Calculated properties

According to DFT (r2SCAN), Ru3Co2Ni (P4/mmm, No. 123) (cell parameters taken from Fe3Co2Ni) has a computed bandgap of 0.00 eV.
According to PBE0@PBE, an isolated sheet of GePH6F has a computed bandgap of 6.60 eV.
At the DFT (PBEsol) level, an isolated sheet of HfZrSe3Te shows a WF of 5.03 eV.
According to DFT-LDA, Ge5Si3 (R3m, No. 160) (+1.5% equibiaxial strain in (0001)) has a cell length a of 3.976 angstrom, a lattice parameter c of 76.23 angstrom, a ρ of 4.272 g/cm3, an average distance from each atom to its closest neighbor of 2.397 angstrom, a d_min(Si–first shell) of 2.350 angstrom and a distance from silicon to the furthest atom in its first coordination sphere of 2.417 angstrom.
At the DFT (r2SCAN) level, Zr4MoN5 (R-3m, No. 166) (remark: doubtful) shows a near-Fermi-level density of states (DOS, window half-width ≈ 0.2 eV) of 0.455 states/eV per atom.
According to DFT-LDA, Li2Mn3F8 (R-3m) has a magnetic moment of 1.15 μB per atom.
At the hybrid DFT (HSE06) level, Ga2SeS (P3m1, No. 156) shows a computed bandgap of 2.02 eV.
According to HSE06@PBE, GeSiO4 (F-43m, No. 216) has a computed bandgap of 6.23 eV.